With hybrid DFT (HSE06), we obtain for a defect pair of a carbon substitutional on aluminum and a gallium substitutional on aluminum (C_{Al}–Ga_{Al}) in alpha-Al2O3 [R-3c, No. 167] (charge +3, spin 1, about C1 symmetry, nucleus: O with 3 Al at 1.88 to 2.02 Å, with the most spin) an oxygen-17 hyperfine interaction tensor eigenvalue closest to zero of 31.5 MHz, an intermediate-magnitude principal value of the ¹⁷O hyperfine tensor of 33.6 MHz, a ¹⁷O A-tensor eigenvalue of largest magnitude of -145 MHz and an A_iso^core(¹⁷O) of 50.5 MHz.

Calculations on a chromium substitutional on zinc (Cr_{Zn}) in wurtzite ZnO [P63mc, No. 186] (charge +1, spin 3/2, about Cs symmetry, nucleus: O with 1 Cr at 1.88 Å and 3 Zn at 2.03 to 2.05 Å, 1.88 Å from the atom with the most spin) with hybrid DFT (HSE06) yield an oxygen-17 hyperfine interaction tensor eigenvalue closest to zero of -0.15 MHz, an intermediate-magnitude principal value of the ¹⁷O hyperfine tensor of -2.42 MHz, a ¹⁷O A-tensor eigenvalue of largest magnitude of 8.06 MHz and an A_iso^core(¹⁷O) of 0.56 MHz.